DFT results

monoclinic AuSbPo [C2/c, monoclinic] by r2SCAN+rVV10 => volume 28.3 Å³ per atom
orthorhombic SrMoO4 [Cmcm, orthorhombic] by r2SCAN shifted to the HSE06 gap => onset of direct absorption at 1 per μm 5.59 eV, computed onset above band gap 0.13 eV, onset of direct absorption at 10 per μm 5.75 eV, direct absorption at 589 nm 0.00 per μm, efficiency of an ideal solar cell 0.5 μm thick by direct absorption 0.0 %
monoclinic PmTb2HoN4 [P2/m, monoclinic] by r²SCAN => formation energy -1.88 eV per atom
orthorhombic Sc5Ni6Al [Immm, orthorhombic] by r²SCAN => resistivity times mean free path along worst axis 13.3 ×10⁻¹⁶ Ω m²